Ca2GeMg2Si (P-6m2, No. 187) was studied in r²SCAN, where its calcium 3d density of states at the Fermi energy per eV per calcium atom equals 0.14, its germanium 4s density of states at the Fermi energy per eV per germanium atom equals 0.005, its germanium 4p density of states at the Fermi energy per eV per germanium atom equals 0.084 and its silicon 3p density of states at the Fermi energy per eV per silicon atom equals 0.085.